r2SCAN ΔSCF predicts that an In atom (neighbours O at 2.03, 2.10, 2.15, 2.40 and 2.53 Å; H at 1.92 Å; nearest metal Zn at 3.00 Å; 1.92 Å from the defect) at interstitial H (charge -1; as H on metal; nearest metals In at 1.9 Å, In at 2.0 Å, Zn at 3.3 Å, Zn at 3.3 Å and Ga at 3.3 Å) in amorphous InGaZnO4 (remark: not checked against measurements; a learned potential made the glass; usually not the lowest form at this charge; without the cell's charged background, about 0.2 eV higher per unit of positive charge) has a core-level In 3d binding-energy shift (relative to its element's mean in the defect-free film) of -0.33 eV.
LAK ΔSCF on r2SCAN geometries gives an In atom (neighbours O at 2.08, 2.13, 2.15, 2.18 and 2.20 Å; nearest metal In at 3.25 Å; 2.57 Å from the defect) at interstitial H (charge +1; as a hydroxyl; nearest metals In at 2.6 Å, In at 2.6 Å, In at 2.7 Å, In at 3.1 Å and In at 3.3 Å) in amorphous In2O3 (remark: not checked against measurements; a learned potential made the glass; without the cell's charged background, about 0.2 eV higher per unit of positive charge) a core-level In 3d binding-energy shift (relative to its element's mean in the defect-free film) of 0.11 eV.